Calculated properties

PBEsol predicts that the band of the O-H stretch of OH bonded to Al (one mode per cell) at the reacting site after the step O-AlMe(OiPr)* + H2O → O-Al(OH)(OiPr)* + CH4 (earlier: AlMe2(OiPr) monomer binds at O-H and loses Me as CH4) on a-InGaZnO4 surface at a coverage of 6.9 OH/nm² (1.2 nm² per periodic cell) (remark: not checked against measurements; one small patch, and a learned potential made the glass; the product may have lower forms) has an IR intensity per cell from the dynamic dipole normal to the surface of 19 km/mol.
BEEF-vdW on rev-vdW-DF2 geometries predicts that an ordered monolayer of the phosphonic acid C18H39O3P (R-PO(OH)2 → RPO3* + H2, R = octadecyl) on clean aluminum (111) surface (2-molecule cell, 4.15 molecules/nm²) (remark: this kind of calculation missed its lab check; such changes were mostly too negative; a thicker slab binds a little more weakly) has a coating-induced work function change of -0.99 eV.
r²SCAN+rVV10//rev-vdW-DF2 gives I transfer to the surface (AlI3* → AlI2* + I*) on the Al-terminated Al3Ti(110) slab with a preadsorbed Cl layer of 10.0 atoms nm⁻² (slab cell with a surface area of 1.4 nm²) (remark: the same calculation in rev-vdW-DF2 missed its lab check on clean surfaces' barriers; the surface itself rearranges; the layer has a lower arrangement that the search missed; may include the slab's own magnetism; may include a further rebuilding of the surface) a transition-state energy relative to the adsorbed reactant of 1.42 eV.
r²SCAN on HSE06 geometries predicts that the vacancy–F complex (V_O–F_O) in A-La2O3 (charge -2, spin 3/2, on the O site with 6 La at a mean 2.73 Å and the O site with 4 La at a mean 2.39 Å, about Cs symmetry, nucleus: O with 4 La at 2.35 to 2.46 Å, 5.98 Å from the atom with the most spin) (remark: the ground state is unsure) has a ¹⁷O CQ of -0.43 MHz and a local spin population from Voronoi analysis of 0.007 electrons.
DD-PBE0 on HSE06 geometries gives Ca on Al's site next to Ge on Al's site in α-Al2O3 (space group R-3c) (charge +2, spin 1, about C1 symmetry, nucleus: O with 3 Al at 1.86 to 1.94 Å, 1 O at 2.13 Å and 1 Ca at 2.15 Å, 5.82 Å from the atom with the most spin) an a_iso(¹⁷O) of -36.9 MHz, an axial component of the ¹⁷O hyperfine tensor, (A∥ − A_iso)/2 of -37.1 MHz, a ¹⁷O CQ of -7.10 MHz and a local spin population from Voronoi analysis of 0.443 electrons.
r²SCAN with HSE06 band edges gives a Fe substitutional on Zr in orthorhombic PbZrO3 (remark: less sure for a partly filled d or f shell; the host's gap is unsure; this method missed its lab check) a transition level (+1/+3) above Ev of 0.48 eV, a transition level (+1/+3) below Ec of 3.37 eV, a double acceptor level (-2/-1) above Ev of 2.79 eV and a double acceptor level (-2/-1) below Ec of 1.07 eV.
a mean-field microkinetic model on optB88-vdW//rev-vdW-DF2 (worse than guessing on published processes) gives thermal ALD of Ir on Ir(111) from Ir(C2H4)2Cp, then O3, then H2 (doses: 10 Pa for 2 s then 100 Pa for 10 s then 100 Pa for 10 s, with 5 s purges) (remark: this model missed its lab check; the model has no sink for the precursor's carbon, so any that stays limits growth; self-limited growth) a net GPC (Ir, 200 °C) of 0.25 atoms/nm².
r2SCAN gives Sn diffusing interstitially in V2AlC (space group P63/mmc) (remark: not checked against measurements) a migration barrier within the (001) plane of 1.37 eV, an Em (3D), upper bound of 8.07 eV and a solution energy at the highest saddle point, relative to bulk Sn of 5.62 eV.
RPBE ΔSCF on r²SCAN+rVV10 geometries predicts that an F atom (bonded to Si of the surface; one of 3 alike) of reacted ClF3 (split into Cl (on Si) and 3 × F (on Si)) on clean NiSi(010) surface (indexed in Pnma with b as the shortest axis) (at a coverage of 0.89/nm²) (remark: not checked against measurements; the thin slab distorts; the surface is metastable, as it has a lower form; other products may be lower) has a ΔEB(F 1s) + Φ(adsorbate-free surface), relative to the average over 3 F bonded to Cl in gaseous ClF3 of -3.67 eV.
LC-ωPBE-D3(BJ)/SMD//B3LYP-D4 gives aqueous Si-N bond scission in SiF3-NHSiH3 (a cluster representing silicon nitride) by H3PO4 in the presence of H3O⁺ (with 3 extra water molecules treated explicitly, 1 mol L⁻¹ preassembled etchant, via an associative pathway) (remark: this method missed its lab check; in ωB97M-V/SMD it lies below a neighboring minimum, so is no barrier from that side) a G_rel of the 1st TS (forming Si–O bond, 25 °C, zero at separated reactants) of 36.1 kJ mol⁻¹.
r²SCAN+rVV10 gives a single Ni adatom on Pt(100) a d(ad–Pt), shortest, most stable site of 2.45 angstrom, a height above the topmost atom of the clean surface at the most stable adsorption site of 1.48 angstrom, a q_Bader at the most stable adsorption site of 0.50 e and an abs(ms) of the adatom from Hirshfeld partitioning, lowest-energy adsorption site of 1.32 μB.
r²SCAN on r²SCAN+rVV10 geometries gives a C atom (bonded to H, N and C; one of 2 alike) of intact adsorbed pyridine on pristine anatase TiO2(101) (at a coverage of 0.86/nm²) a Q_Bader of C (ground state) of 0.50 e, a Bader charge on core-ionised C, counting the hole's positive charge of -0.70 e, a ΔN_Bader of the adsorbate (core-hole state minus ground state, overestimates charge transfer) of 0.13 and a spread of the C 1s initial-state shifts across like atoms (highest minus lowest) of 0.07 eV.
r²SCAN+rVV10 on rev-vdW-DF2 geometries predicts that an ordered monolayer of the phosphonic acid C7H9O3P (R-PO(OH)2 → RPO3H* + ½ H2, R = benzyl) on clean ruthenium (0001) surface (2-molecule cell, 4.54 molecules/nm²) (remark: this kind of calculation missed its lab check; such changes were mostly too negative) has a coating-induced work function change of -2.43 eV.
HSE06 ΔSCF on r²SCAN+rVV10 geometries gives a surface Si atom (bonded to 3 N, and to N of the adsorbate; 0.4 Å below the adsorbate-free surface's top heavy atom) beside intact adsorbed NF3 on pristine β-Si3N4(0001) (at a coverage of 0.67/nm²) (remark: its lab check passed, but had no case like this; the surface is metastable, as it has a lower form; at best metastable, as a reacted form is lower) a Si 2p3/2 BE (vs. E_vac of the adsorbate-free surface, one-point calibration to experiment) of 107.52 eV and a XPS chemical shift of Si 2p3/2 from the substrate component of 0.71 eV.
rev-vdW-DF2 predicts that the band of the antisymmetric In-C stretch of CH3 bonded to In (one mode per cell) at the reacting site after the step Hf-O-H* + InMe3 → Hf-O-InMe2* + CH4 (earlier: HfCl4 binds at O-H and loses Cl as HCl, then H2O replaces the grafted group's Cl with OH, releasing HCl (three times)) on α-cristobalite SiO2(101) with 4.9 single silanols per nm² (1.6 nm² cell) (remark: the product may have lower forms) has a ⟨d⟩ of the stretching bonds of 2.150 angstrom.
LAK on r²SCAN geometries predicts that a Ga atom (bonded to 5 O; 3.68 Å from the defect) at an O vacancy (charge +2; the missing O was bonded to 3 Ga; nearest metals Ga at 2.1 Å, Ga at 2.4 Å, Ga at 2.5 Å, In at 3.2 Å and Ga at 3.3 Å) in amorphous In-Ga oxide (In:Ga = 1:2) (remark: such values missed their lab check; a learned potential made the glass) has a C_Q(⁷¹Ga) of -19.1 MHz.
r²SCAN-D4/SMD//B3LYP-D4 with no outer waters gives the aqueous conversion of [Ga(C9H6NO)(H2O)4]²⁺ (octahedral, singlet, ligand bound by 1 phenolic O and 1 ring N) to [Ga(C9H7NO)(OH)(H2O)4]²⁺ (octahedral, singlet, ligand bound by 1 phenolic O, protonated at ring N) (balanced by liquid water; ligand, in any protonation state: 8-hydroxyquinolinate) (remark: not checked against measurements) a standard free energy change ΔG° at 25 °C of 18.7 kJ mol⁻¹.
HSE06 on r²SCAN geometries predicts that an In atom (bonded to 6 O; 3.33 Å from the defect) at an O vacancy with one H 3.5 Å away (charge -1; as H on metal; the missing O was bonded to 1 Ga and 3 Zn; the metals nearest to the vacant site are Zn at 1.5 Å, Ga at 1.7 Å, Zn at 2.0 Å, In at 3.3 Å and Ga at 3.5 Å) in a-In–Ga–Zn–O with cation ratio In:Ga:Zn = 3:2:1 (remark: such values missed their lab check, which had only other elements; a learned potential made the glass; metals trap two of the electrons, and in HSE06 such forms are almost never as stable as charge +1) has an indium-115 quadrupolar coupling C_Q of 220 MHz.
HSE06 on r²SCAN geometries predicts that an O atom (neighbours Ga at 1.90 Å (which has 3 O), Ga at 1.99 Å (6 O), Ga at 2.01 Å (4 O), Ga at 2.24 Å (5 O); 2.77 Å from the defect) at an O vacancy holding one H (charge 0; as H on metal; the missing O was bonded to 3 Ga; nearest metals Ga at 2.0 Å, Ga at 2.1 Å, Ga at 2.1 Å, Ga at 3.0 Å and Ga at 3.2 Å) in amorphous Ga2O3 (remark: a learned potential made the glass; this form is never the stable one in HSE06) has a local s spin magnetization inside the PAW sphere of 0.007 electrons and a p component of the local spin magnetization in the PAW sphere of 0.057 electrons.
r2SCAN predicts that a V_O centre in the near-interface region of the Al2O3/4H-SiC(0001) system (2.9 Å into the amorphous Al2O3 from interface 1, the Si face, (0001), of 4H-SiC against Al2O3, total charge +1, reaction: H in the O vacancy → the vacancy + H on a nearby anion) (remark: one path at one site in one model; only H's modes are counted; not checked against measurements) has a zero-point energy correction to the forward activation energy, with hydrogen of -0.082 eV, a ZPE correction to the forward barrier (D) of -0.058 eV, a zero-point vibrational energy correction to the reverse activation barrier, ordinary hydrogen (¹H) of -0.159 eV, a ZPE correction to the reverse activation energy (D) of -0.112 eV, a ZPE correction to the reaction energy (H) of 0.077 eV and a ΔZPE of reaction for D of 0.054 eV.
ωB97M-V//r²SCAN+rVV10 predicts that the reaction Al* + 3 F* + SiBr4(g) → Al vacancy + AlF2Br(g) + SiFBr3(g) at a top Al atom (originally bonded to 5 F) on α-AlF3(11-20) (1.39 nm² cell) (remark: r2SCAN+rVV10 missed its lab check on which materials etch) has an overall reaction energy, normalized per atom removed of 3.73 eV.
transition-state theory on ωB97M-V//r²SCAN+rVV10 gives the ligand transfer F* + TiCl4 → Cl* + TiFCl3, which hands Cl to a top La atom (originally bonded to 9 F; already with 1 Cl in place of as many F) on LaF3(0001) (1.33 nm² cell) (remark: r2SCAN+rVV10 missed its lab check on barriers; a lower path may exist; other bonds change too; the products lie above the transition state) a log10 of the surface reaction rate constant in s⁻¹ at 150 °C, from the adsorbed state of 7.7, a log10 of the surface reaction rate constant in s⁻¹ at 250 °C, from the adsorbed state of 8.5 and a log10 of the surface reaction rate constant in s⁻¹ at 350 °C, from the adsorbed state of 9.1.
LAK on r²SCAN geometries gives a Zn atom (bonded to 4 O; 2.58 Å from the defect) at interstitial H (charge -1; as a hydroxyl; nearest metals Zn at 2.6 Å, In at 2.7 Å, Ga at 2.8 Å, In at 2.9 Å and In at 2.9 Å) in a-In–Ga–Zn–O with cation ratio In:Ga:Zn = 5:1:6 (remark: such values missed their lab check; a learned potential made the glass; it may ionize in a larger cell; metals trap two of the electrons, and in HSE06 such forms are almost never as stable as charge +1) a ⁶⁷Zn quadrupole coupling constant (C_Q) of -19.4 MHz.
HISS gives near-interface C_O plus H in an a-Al2O3/a-InGaZnO4 stack (z = 6.3 Å into amorphous InGaZnO4, with z = 0 at interface 2) (remark: one site in one model; a metastable level in HSE06; includes a wider rearrangement of the stack; its depth differs with its charge; the same calculation in HSE06 missed its lab check) an ε(+3/+2) − E_VBM, a-InGaZnO4 of 2.46 eV and an ε(+2/+1) − E_VBM, a-InGaZnO4 of 2.24 eV.
binary-encounter-Bethe (BEB) theory on Hartree-Fock orbitals with an ωB97M-V threshold gives gaseous In(SiH3)3 (name: tris(silyl)indium) (remark: this method missed its lab check) a maximum total electron-impact ionization cross section of 17.8 Å².
r²SCAN on HSE06 geometries predicts that interstitial N next to interstitial N in wurtzite AlN (space group P63mc) (charge -1, spin 1/2, about C1 symmetry, nucleus: Al with 5 N at 1.90 to 2.00 Å, 1.91 Å from the atom with the most spin) (remark: the sign means little, as η is near 1) has a ²⁷Al CQ of -9.50 MHz.
r²SCAN+rVV10 on rev-vdW-DF2 geometries gives an ordered monolayer of the alkene C9H10 (Si-H* + R-CH=CH2 → Si-CH2CH2R*, R = benzyl) on (2×1) phase of H on Si(100) with all dimers doubly occupied (one H per dimer atom) (2-molecule cell, 3.38 molecules/nm²) (remark: this kind of calculation missed its lab check; such changes were mostly too negative) a ΔΦ (vacuum level shift, no band bending) of -0.55 eV.
r²SCAN-D4//ωB97X-D3(BJ) predicts that the bimolecular oxidative-addition reaction between Rh(CH2CHCH2)(CO)(g) and H2S(g) producing RhH(CH2CHCH2)(SH)(CO)(g) (remark: the same calculation in ωB97M-V missed its lab check on activation energies; part of the path wasn't followed, so the barrier may be higher) has an enthalpy barrier at 298 K for the singlet channel relative to the free reactants of -111.8 kJ mol⁻¹.
rev-vdW-DF2 predicts that As on Ga's site in free-standing monolayer GaSe (remark: an unsure charge correction; such values missed their lab check) has a double acceptor level (-2/-1) above Ev of 2.39 eV, a double acceptor level (-2/-1) below Ec of -0.53 eV and a defect level ε(-1/-2) with respect to the vacuum level of -3.63 eV.
PBE0-D3(BJ)/SMD//B3LYP-D4 predicts that acidic Sc–N hydrolysis (cluster: ScCl2(H2O)-NHSc(OH)2(H2O), model for: ScN, etchant: aq. H3O⁺) (hydrolysis reaction, 3 additional explicit waters, etchant concentration 1 mol/L) (remark: this method missed its lab check; includes the metal's uptake of water; the metal may hold too few waters; forms with a further bridge, which can be much lower, were left out) has a ΔGRC relative to isolated reactants (T = 25 °C) of -112.3 kJ mol⁻¹, a Gibbs energy of the transition state relative to the separated reactants (Sc-N breaks and 2 H transfers, 25 °C) of -53.3 kJ/mol and a G_rel of the product complex (25 °C, reference: infinitely separated reactants) of -159.0 kJ mol⁻¹.
HSE06 predicts that C-site B near the boundary between SiO2 and polar-face 4H-SiC (in the 4H-SiC, 3.8 Å away from interface 1 with SiO2, Si face (0001)) (remark: one site in one model; shallow levels aren't counted) has a favored charge state with the Fermi energy at the 4H-SiC VBM of 1 e and a stable charge state for EF at the 4H-SiC conduction band minimum of -1 e.
ωB97X-D3(BJ) predicts that gaseous SiCl3(hfac)⁻ (doublet, anion of: trichloro(hexafluoroacetylacetonato)silane) has a Hirshfeld charge q(Si) of 0.40 e, a min. signed Hirshfeld charge on one Cl atom of -0.29 e, a most positive chlorine Hirshfeld atomic charge of -0.20 e, a summed Hirshfeld atomic charges of the hexafluoroacetylacetonato ligand of -0.72 e, a Hirshfeld spin density on Si of 0.02 and a spin population (Hirshfeld) of each chlorine atom of 0.00.